Computed values

Formula  Symmetry  Method  Formation energy [eV/atom]
barium magnesium phosphide BaMg2P2  P-3m1  DFT-PBE  -0.96